Crystal & Symmetry & Method & Result \\
\hline
Al(NH$_{3}$)$_{2}$Br$_{3}$ & C2/m, #12 & r2SCAN+rVV10 & average Bader volume per Al atom 4.3 Å^3; average Bader volume per N atom 14.8 Å^3; average Bader volume per H atom 3.5 Å^3; average Bader volume per Br atom 36.8 Å^3 \\
KNd$_{2}$NbO$_{6}$ & C2/m, #12 & DFT-r2SCAN & electron density-of-states effective mass 2.0 m_e; conduction band effective density of states N$_{c}$ at 300 K 7.2e+19 cm^-3; energy distance from the lowest conduction band to the next 0.15 eV; effective hole mass 2.5 m_e; hole DOS effective mass 2.8 m_e; VB effective density of states at 300 K 1.2e+20 cm^-3 \\
SrCe$_{3}$S$_{6}$ & P2$_{1}$/m, #11 & r2SCAN+rVV10 & current spin polarization 100 % \\
Ni$_{5}$Te$_{2}$O$_{12}$ & C2, #5 & r2SCAN+U shifted to the HSE06 gap & refractive index n for 589 nm light polarised at 31° to the c axis 2.37; refractive index at 589 nm for light polarized at 18° to a 2.52; real part of the refractive index for E ∥ b at 589 nm 2.58 \\
Cu2Ag2Zn3 & C2/m & DFT-r2SCAN & average Bader volume per Cu atom 13.0 Å^3; average Bader volume per Ag atom 17.0 Å^3; average Bader volume per Zn atom 12.9 Å^3 \\
Sr$_{3}$LaMg$_{4}$ & P4/mmm, #123 & DFT-r2SCAN & hyperbolic bandwidth 0.00 eV; avg. Im ε$_{inter}$ for λ from 800 to 2500 nm 31 \\
Ni$_{8}$PtP$_{2}$ & Cm, #8 & DFT-r2SCAN & average QTAIM charge of Ni 0.15 e; average QTAIM charge of Pt -0.65 e; average QTAIM charge of P -0.26 e \\
CaFeTa$_{2}$N$_{4}$ & Cmcm, #63 & DFT-r2SCAN & plasma energy 1.57 eV; RMS Fermi velocity 3.38 ×10⁵ m/s; resistivity–mean free path product (ρλ) 77.0 ×10⁻¹⁶ Ω m²; lowest free-carrier plasma energy 0.83 eV; max. plasma freq. 2.35 eV; electrical resistivity times electron mean free path (ρ·λ) for transport along the best axis 38.7 ×10⁻¹⁶ Ω m² \\
EuRu2P2 & I4/mmm & DFT-r2SCAN & total magnetic moment per atom 1.4 μB per atom \\
Pd$_{6}$Au$_{5}$Bi & Immm, #71 & DFT-r2SCAN & average volume per atom 17 Å³/atom \\
C22H18Cl2N2Pd & P-1 & r2SCAN+rVV10 & m$_{e}$* at 3° from [1$\bar{1}$0] 7.8 m_e; m$_{e}$* at 10° from [101] 20 m_e; m$_{e}$* at 9° from [11$\bar{1}$] 31 m_e \\
Cs$_{2}$PdSb$_{2}$ & Cmcm, #63 & r2SCAN+rVV10 & conduction-band effective mass along a 0.43 m_e; effective electron mass in the c direction 0.82 m_e; electron effective mass along b 1.4 m_e \\
Cs4RbReO6 & C2/m & DFT-r2SCAN & m$_{e}$* at 14° from [101] 0.73 m_e; electron effective mass along b 0.92 m_e; m$_{e}$* at 12° from [10$\bar{1}$] 1.3 m_e \\
Li$_{3}$CrPu$_{2}$S$_{6}$ & C2/m, #12 & DFT-r2SCAN & average Bader volume per Li atom 3.9 Å^3; average Bader volume per Cr atom 10.3 Å^3; average Bader volume per Pu atom 19.9 Å^3; average Bader volume per S atom 29.3 Å^3 \\
RbCaBrCl$_{2}$ & P4mm, #99 & r2SCAN+rVV10 & formation energy from the elements -2.5 eV atom⁻¹ \\
KNaFeCl$_{4}$ & P2$_{1}$, #4 & r2SCAN+U+rVV10 & maximum spin moment within an atomic sphere 3.49 μB; average spin splitting in the highest 1 eV of occupied states 0.003 eV; average spin splitting in the lowest 1 eV of unoccupied states 0.005 eV; min E(other magnetic orders) − min E(altermagnetic orders) -0.1 meV per magnetic atom \\
Zr$_{3}$Ni$_{2}$RhGa$_{3}$ & P$\bar{6}$2m, #189 & DFT-r2SCAN & bare intraband plasma frequency ħω_p 2.77 eV; smallest principal Drude plasma energy ħω_p 1.21 eV; first (lowest) plasmon energy 16.41 eV; solar energy absorption of an opaque layer 47 %; fraction of daylight transmitted by a 10-nm-thick film 16 %; hyperbolic bandwidth 0.14 eV \\
Ba$_{3}$TeSe$_{2}$ & Immm, #71 & r2SCAN+rVV10 shifted to the HSE06 gap & static index of refraction (electronic only) 2.24; clamped-ion dielectric permittivity ε(∞) 5.03; index of refraction at 589 nm 2.40; zero-frequency electronic birefringence Δn(0) 0.004; double refraction for 589 nm light 0.007; E$_{onset}$ (direct absorption, α = 1/μm) 2.78 eV \\
Ti2FeIr2AgAl2 & P-4m2 & DFT-r2SCAN & formation energy from the elements -0.7 eV atom⁻¹ \\
BaTe$_{4}$O$_{9}$ & C2/c, #15 & DFT-r2SCAN & occupation n_5p per Ba atom 5.9; Ba 5p-band center vs. VBM (occupied states) -10.62 eV; occupation n_5s per Te atom 1.4; Te 5s-band center vs. VBM (occupied states) -8.24 eV; occupation n_5p per Te atom 1.9; Te 5p-band center vs. VBM (occupied states) -4.36 eV \\
Fe$_{2}$NiAl$_{4}$ & I4/mmm, #139 & DFT-r2SCAN & reflectivity at 450 nm 49 %; reflectivity at 550 nm 56 %; reflectivity at 633 nm 62 %; reflectivity at 650 nm 62 % \\
Ba$_{2}$YV$_{3}$O$_{11}$ & P2$_{1}$/c, #14 & DFT-r2SCAN & electron effective mass along b 2.9 m_e; effective electron mass at 2° to the c direction 11 m_e \\
HfH$_{2}$S & R3m, #160 & DFT-r2SCAN & slope of E$_{g}$ versus pressure -10.8 meV/GPa; theoretical hydrostatic deformation potential of the gap (dE_g/dlnV) 1.39 eV; theoretical volume deformation potential of the minimum direct band gap 1.40 eV; K 128 GPa \\
Rb2NpIr3O12 & R-3m & DFT-r2SCAN & average Bader volume per Rb atom 28.7 Å^3; average Bader volume per Np atom 14.1 Å^3; average Bader volume per Ir atom 10.9 Å^3; average Bader volume per O atom 14.0 Å^3 \\
KTbMo$_{2}$O$_{8}$ & Pbcn, #60 & DFT-r2SCAN & bulk modulus B 35 GPa \\
LaRh4O8 & R-3m & DFT-r2SCAN & interband imaginary permittivity ε″ at 3 eV 5.1; interband imaginary permittivity ε″ at 5 eV 4.9 \\
Ga$_{2}$BiP & I$\bar{4}$2d, #122 & GW (G₀W₀@HSE06) & theoretical E$_{g}$ 0.7 eV \\
La$_{2}$Au$_{3}$Zn$_{4}$In & P$\bar{4}$m2, #115 & DFT-r2SCAN & reflectivity at 450 nm 47 %; reflectivity at 550 nm 56 %; reflectivity at 633 nm 62 %; reflectivity at 650 nm 63 % \\
BaBi$_{5}$ & Immm, #71 & r2SCAN+rVV10 & bare intraband plasma frequency ħω_p 5.42 eV; smallest principal Drude plasma energy ħω_p 4.37 eV; first (lowest) plasmon energy 11.72 eV; localised surface plasmon Q factor (−ε$_{1}$/ε$_{2}$) for 633 nm light 0.65; solar energy absorption of an opaque layer 28 %; fraction of daylight transmitted by a 10-nm-thick film 24 % \\
PtZnGa & P42/mmc & DFT-r2SCAN & reflectivity at 450 nm 63 %; reflectivity at 550 nm 78 %; reflectivity at 633 nm 80 %; reflectivity at 650 nm 80 % \\
SrGaPO & P63mc & DFT-r2SCAN & occupation n_4s per Ga atom 0.9; Ga 4s-band center vs. VBM (occupied states) -6.61 eV; occupation n_4p per Ga atom 1.6; Ga 4p-band center vs. VBM (occupied states) -4.34 eV; occupation n_3p per P atom 4.1; P 3p-band center vs. VBM (occupied states) -1.89 eV \\
SrIrPdIn$_{2}$ & P4/nmm, #129 & DFT-r2SCAN & occupation n_5p per In atom 2.1; band center ε_5p − E$_{F}$ of occupied In states -2.83 eV \\